Crystal; Symmetry; System; Theory; Calculated energy gap [eV]; experiment
rhombohedral LaCuO3; -; -; DFT (PBEsol); 0.0; -
RuW23N48; C222; -; HSE06 hybrid DFT; 0.9; -
Al2Si2O7; C2/c; start: r²SCAN; GW (G₀W₀@r²SCAN); 8.9; -
Li3LuP2; P-3m1; -; HSE06 hybrid DFT; 0.8; -
In36RuTe18Se17; P3m1; -; HSE06 hybrid DFT; 0.0; -
GaAl2Te3; C2/m; -; HSE06 hybrid DFT; 2.0; -
ThMnSi2; Cmcm; -; r2SCAN meta-GGA; 0.0; -
LiScSi2O6; C2/c; -; r2SCAN meta-GGA; 5.6; -
TiTa4W3; Pmmm; -; DFT (PBEsol); 0.0; -
Chevrel phase CaMo6S8; -; -; r2SCAN meta-GGA; 0.0; band gap = 0 eV (Chevrel phase, a metal, no gap)
CaHgPb; P63mc; -; r²SCAN+rVV10; 0.0; -
Cs2TaI6; Fm-3m; -; HSE06 hybrid DFT; 1.0; -
CrTi2O5; C2/c; -; HSE06 hybrid DFT; 1.6; -
ThNi2; P6/mmm; -; DFT (PBEsol); 0.0; -
Ag8Pt(BC4N4)7(CN)4; Cm; -; PBE0; 1.9; -
La5N4; Immm; -; r2SCAN meta-GGA; 0.0; -